Computed values

Crystal & Symmetry & Method & Elastic constant C44 [GPa] & Poisson's ratio (Hill average) & Longitudinal speed of sound in a polycrystal [km/s] & Transverse speed of sound in a polycrystal [km/s] & Elastic Debye temperature [K] \\
\hline
Pb3HgTe4 & P4/mmm & PET-MAD-S 1.6 (machine-learned potential) & 11.02 & 0.291 & 2.803 & 1.520 & 156.5 \\